First-principles data

zinc-doped 4H-SiC (P6_3mc) with [Zn_Si] = 7.6×10²⁰ cm⁻³ (1.56% of that sublattice), periodically repeated neutral dopants, h site coordinated by 4 C, r2SCAN lattice constants of the pristine host, site symmetry 3m, no SOC; TASK on r²SCAN geometries (remark: not checked against measurements; another form is close in energy, and other methods may prefer it); change in CBM energy due to doping, with the host atom cores as reference: 0.075 eV; conduction-band-edge spectral weight after doping: 98 %; proportion of the CBM wavefunction residing on Zn: 0.6 %; difference in conduction band edge energy between spin channels (minority minus majority): 0.011 eV
cubic BN (F-43m) with Cd/(Cd+B) = 1.56% (1.3×10²¹ cm⁻³), periodic dopants in charge state q = 0, undoped lattice parameters from r2SCAN, w/o SOC; DFT (r2SCAN) (remark: not checked against measurements); change in CBM energy due to doping, with the host atom cores as reference: 0.081 eV; conduction-band-edge spectral weight after doping: 96 %; proportion of the CBM wavefunction residing on Cd: 3.0 %; difference in conduction band edge energy between spin channels (minority minus majority): 0.006 eV